DFT results

formula & symmetry & case & theory & RPBE adsorption energy of N [eV] \\
\hline
NdMg2Ni & Cmcm & (010) surface & RPBE & -1.03 \\